Computed values

r2SCAN meta-GGA run on TiWRe2 (R-3m), (10-10) surface finished: γ_surf = 3.63 J m⁻²
r2SCAN+rVV10 run on alpha-HgI2(001) finished: γ_surf = 0.11 J m⁻²
r2SCAN meta-GGA run on Ba3Hf2TiS9(10-10) (P63/mmc, no. 194) finished: γ_surf = 0.55 J m⁻²
r2SCAN meta-GGA run on DyCuIn(11-21) (P-62m, no. 189) finished: γ_surf = 1.21 J m⁻²